Computed values

tetragonal ScTiGe [P4/nmm] by r²SCAN => nearest-neighbour Ti–Ge distance 2.74 angstrom, nearest-neighbour Sc–Ge distance 2.83 angstrom